Formula  Symmetry  System  Method  Cleavage energy Ecl [J/m2]
As₂Se₃  R3̄m, No. 166  two-dimensional crystal, 1 layer  PET-OMAD-S+D3(BJ) (machine-learned potential)  0.7
CuI  P3m1, No. 156  two-dimensional crystal, 1 layer  PBE+D3(BJ)  0.3
TiZrNTe2  R3m  sheet, 3 layers  PBE+D3(BJ)  0.6
BiSbSeTe₂  R3m, No. 160  two-dimensional crystal, 3 layers  PBE+D3(BJ)  0.4
Sb2SeTe2  R-3m  sheet, 2 layers  LDA  0.4
3R-MoS₂  -  two-dimensional crystal, 1 layer  LDA  0.2
VSSe  P3m1, No. 156  two-dimensional crystal, 2 layers  PBE+D3(BJ)  0.7
In₂GaSe₃  P1, No. 1  two-dimensional crystal, 2 layers  LDA  0.2
GeSb₂Te₄  R3m, No. 160  two-dimensional crystal, 1 layer  rVV10  0.5
HgSiCSe  R3m, No. 160  two-dimensional crystal, 1 layer  PBE+D3(BJ)  0.4
ordered Cd₀.₅Hg₀.₅Br₂  C2/m, No. 12  two-dimensional crystal, 1 layer  PBE+D3(BJ)  0.2
AuAsP₂Se₇  C2, No. 5  two-dimensional crystal, 2 layers  PBE+D3(BJ)  0.4